vapor-phase elimination of atomic Br from PdOBr to give PdO by ωB97M-V//ωB97X-D3(BJ) (remark: not checked against measurements; unsure, as CCSD(T) disagrees) → dissociation energy at 0 K 2.26 eV
a-InGaZnO4 (low density, 5.24 g/cc), O atom (neighbours Ga at 1.85 Å (which has 4 O), In at 2.16 Å (6 O), In at 2.24 Å (6 O), Zn at 2.30 Å (4 O); 2.74 Å from the defect) at interstitial H (charge 0; as H on metal; nearest metals Zn at 1.8 Å, In at 2.7 Å, In at 3.0 Å, Zn at 3.4 Å and Zn at 3.5 Å) by r²SCAN (remark: a learned potential made the glass; this form is never the stable one in HSE06) → ¹⁷O isotropic hyperfine coupling constant -19.1 MHz, principal ¹⁷O hyperfine coupling constant of smallest magnitude -7.5 MHz, ¹⁷O hyperfine principal value (intermediate in magnitude) -7.8 MHz, ¹⁷O HFC tensor principal value of greatest magnitude -42.0 MHz
surface reaction HCOOH_ads → HCOO_ads + H_ads on Mo(110) with 8.9 × 10¹⁴ cm⁻² of preadsorbed Cl, 1.12 nm² surface supercell by harmonic transition-state theory on optB88-vdW//rev-vdW-DF2 (remark: the same calculation in rev-vdW-DF2 missed its lab check on clean surfaces' barriers; the layer rearranges into a higher form than its reference, and a lower one may exist) → log₁₀ of the forward rate constant k_f (s⁻¹) at 200 °C 6.0, log₁₀ of the forward rate constant k_f (s⁻¹) at 300 °C 6.8, log₁₀ of the forward rate constant k_f (s⁻¹) at 400 °C 7.4, log₁₀(k_−1/s⁻¹), reverse step, per site with θ = 1 for each reacting adsorbate, T = 300 °C 6.8
sinoite (Si2N2O), Ti_Si defect, charge -2, spin 1, about C1 symmetry, nucleus: Si with 3 N at 1.64 to 1.76 Å and 1 O at 1.65 Å, 2.98 Å from the atom with the most spin, mean of 2 alike by HSE06 (remark: this charge is never the stable one; the ground state is unsure) → local spin population from Voronoi analysis 0.020 electrons, spin-up minus spin-down s occupation in the atom's PAW sphere 0.003 electrons, atomic p spin population ρ_p (PAW sphere) 0.004 electrons, integrated d spin density inside the atomic PAW sphere 0.004 electrons
a-In–Ga–Zn–O with cation ratio In:Ga:Zn = 4:1:1, O atom (bonded to 2 In and 1 Ga; 2.25 Å from the defect) at interstitial H (charge +1; as a hydroxyl; nearest metals In at 2.5 Å, In at 2.6 Å, In at 2.8 Å, Ga at 3.1 Å and In at 3.1 Å) by HSE06 on r2SCAN geometries (remark: such values missed their lab check; a learned potential made the glass) → C_Q (e²qQ/h) of ¹⁷O 4.47 MHz
slab model of the monoclinic Hf0.5Zr0.5O2 (-111) surface (P21/c, free-standing, 5 cation layers), Hf/Zr alternating plane by plane, after adsorption of 3 H2O per side per 44 Å² cell by r2SCAN+rVV10 (remark: not checked against measurements) → ECN of cation layer 1 from each surface, averaged over the two sides 6.7, ECN of cation layer 2 from each surface, averaged over the two sides 6.7, ECN of cation layer 3 from each surface, averaged over the two sides 6.7
Si2Cl6 adsorbed on Si(110), with one H on each top Si atom, coverage 0.80 per nm², intact by r2SCAN+rVV10 (remark: not checked against measurements) → adsorbate binding energy E_b (more negative = stronger binding) -0.37 eV
pristine monoclinic ZrO2(-111), reaction Zr* + WF6(g) → [1 W in Zr's place, with 2 F adsorbed]* + ZrF4(g) at a top Zr atom (originally bonded to 6 O), surface unit cell of 1.33 nm² by RPBE//r2SCAN+rVV10 (remark: not checked against measurements) → conversion-step reaction energy (negative = exothermic) -1.61 eV
the reaction CoCp(CO)* → Co(Cp)* + CO* on Co/Si-terminated CoSi(100) by r2SCAN+rVV10//rev-vdW-DF2 (remark: the same calculation in rev-vdW-DF2 missed its lab check; the slab's lower magnetic state isn't used) → forward barrier E_a,fwd, referenced to the adsorbed reactant 0.31 eV
the gas-phase reaction Fe(nacnac)3 → Fe(nacnac)2 + nacnac, nacnac: N,N'-dimethyl-2,4-pentanediiminato by PBE0-D3(BJ) (remark: a ground state's spin is unsure) → Fe-N bond length to the leaving ligand in the reactant 2.047 Å, sum of Wiberg-Mayer bond orders to the leaving ligand 0.77, net Bader charge on the leaving group in the reactant -0.54 e, electronic bond dissociation energy without fragment relaxation 325 kJ mol⁻¹
isolated neutral Cr–W atom pair, lowest electronic state found, relative to the separated-atom limit by scalar-relativistic LDA (remark: not checked against measurements) → interaction energy at a separation of 0.3 Å 9807.5 eV, interaction energy at a separation of 0.35 Å 6524.0 eV, interaction energy at a separation of 0.4 Å 4428.5 eV, interaction energy at a separation of 0.45 Å 3078.8 eV, interaction energy at a separation of 0.5 Å 2198.5 eV, interaction energy at a separation of 0.6 Å 1186.8 eV
Si adatom layer on the (10-11) face of ruthenium, 0.93 nm² surface supercell by optB88-vdW//rev-vdW-DF2 → average formation energy per adsorbate at a coverage of 1.1 nm⁻², relative to gas-phase SiH4 and H2 -1.90 eV, average formation energy per adsorbate at a coverage of 4.3 nm⁻², relative to gas-phase SiH4 and H2 -1.76 eV, average formation energy per adsorbate at a coverage of 7.6 nm⁻², relative to gas-phase SiH4 and H2 -1.45 eV, average formation energy per adsorbate at a coverage of 9.7 nm⁻², relative to gas-phase SiH4 and H2 -1.28 eV, average formation energy per adsorbate at a coverage of 11.9 nm⁻², relative to gas-phase SiH4 and H2 -1.16 eV, average formation energy per adsorbate at a coverage of 15.1 nm⁻², relative to gas-phase SiH4 and H2 -1.02 eV